Computed values

α-quartz SiO2(10-10) with 7.6 vicinal silanols per nm², after replacing 0.8 OH per nm² by Cl, 1.31 nm² supercell
functional: r2SCAN+rVV10
remark: from a provisional projection
average ICOHP of the Cl-Si bonds for added Cl coordinated to 1 Si: -7.68 eV
average covalent bond order ICOBI between Cl and Si for newly added Cl bonded to 1 Si: 0.84